Calculated properties

According to ωB97M-V//ωB97X-D3(BJ), gaseous SeH(NEt2) (name: (diethylamido)hydridoselenium) has a N 2p weight in the hole orbital created by vertical ionization of 68 %, a H 1s weight in the hole orbital created by vertical ionization of 21 %, a C 2p weight in the hole orbital created by vertical ionization of 5 % and an rms radius of the orbital vacated by ionization without geometry relaxation of 1.5 Å.